Calculated properties

With r²SCAN, we obtain for Ba2CaNbS6 [C2/m, no. 12] a ΔH_f of -1.75 eV per atom.

Calculations on Ba2PbTiO6 [Fm-3m, no. 225] with WC yield an electron effective mass m* of 0.38 mₑ.

Calculations on InVO4-III with DD-r²SCANH yield a computed smallest direct gap of 6.063 eV.

Calculations on Gd2Au2In [P4/mbm, no. 127] with r²SCAN yield a B_0 of 85 GPa.

Calculations on PtPd2Al [Fmmm] (+1% uniaxial strain along [100]) with r²SCAN-L yield a density of states within about 0.2 eV of the Fermi energy of 0.548 states/eV per atom.

Calculations on Al4NP2As [Pmm2, no. 25] with GFN1-xTB (tight binding) yield a Debye temperature Θ_D from the average sound velocity of 423.6 K.

Calculations on half-Heusler TiPtGe [F-43m] (+2.4% biaxial strain in the (110) plane) with PET-OMat-S (machine-learned potential) yield a volume per atom of 18.4 Å^3/atom.

Calculations on C6H13ClN2 [Cmc21] (at 1 GPa) with MACE-MPA-0+D3(BJ) (machine-learned potential) (remark: without LO-TO splitting) yield a highest phonon wavenumber at q = 0 (without LO–TO splitting) of 3073 cm⁻¹.

Calculations on Sc2S2Se [R-3m] with rev-vdW-DF2 yield an orientationally averaged effective hole mass (harmonic average) of 0.379 mₑ, a polycrystalline shear modulus in the Voigt-Reuss-Hill approximation of 21.67 GPa, an aggregate Young's modulus Y (VRH) of 54.50 GPa, a stiffness matrix element C11 of 111.6 GPa and a stiffness matrix element C12 of 29.22 GPa.

Calculations on Ca2BiTaO6 [C2/m, no. 12] with GGA-PBEsol yield an orientationally averaged effective hole mass (harmonic average) of 0.567 mₑ, a polycrystalline shear modulus in the Voigt-Reuss-Hill approximation of 56.56 GPa, an aggregate Young's modulus Y (VRH) of 149.8 GPa, an isotropic Poisson ratio (VRH) of 0.324 and a longitudinal sound velocity v_l (polycrystalline) of 5.651 km/s.

With r²SCAN+D4, we obtain for GaB3N4 [Imm2, no. 44] (at 2 GPa) an electron effective mass m* of 0.52 mₑ.

With LDA, we obtain for Sc3Ti5N8 [R-3m, no. 166] a density of states within about 0.4 eV of the Fermi energy of 0.358 states/eV per atom.